{"compound": "zirconium molybdenum titanium silicide Zr3MoTi4Si8", "space_group": "Pmm2", "method": "revPBE", "average volume per atom [Å³/atom]": 16.4}
{"compound": "β-Ga2Se3", "space_group": "Cc", "expt.": "band gap 2.04 eV (β, 77 K, indirect, electroabsorption)", "method": "HSE06@PBE", "calculated VBM–CBM gap [eV]": 1.81}